Simulation summary

MnZn5 (P4/mmm) / r²SCAN / site moments (Mn): 3.55 μB
ZrFeNi4 (F-43m) / r²SCAN / site moments (Zr): -0.20 μB / site moments (Fe): 3.24 μB / site moments (Ni): 0.43 μB
KCe2Br6 (C2/m) / r2SCAN+U / site moments (Ce): 1.40 μB
YTe (P-6m2) / r2SCAN+rVV10 / site moments (Y): 0.33 μB